* tetragonal YCoBC (space group P4/nmm, No. 129): r2SCAN meta-GGA field gradient Vzz (B) -1.63 ×10²¹ V/m², field gradient's asymmetry (B) 0.00, quadrupole coupling size (B) 1.60 MHz, highest NQR line (B) 0.801 MHz, field gradient Vzz (C) -1.78 ×10²¹ V/m², field gradient's asymmetry (C) 0.00
* trigonal CaLaZn₂Ga₂ (space group P3̄m1, No. 164): r2SCAN meta-GGA reflectance (450 nm) 47 %, reflectance (550 nm) 54 %, reflectance (633 nm) 57 %, reflectance (650 nm) 57 %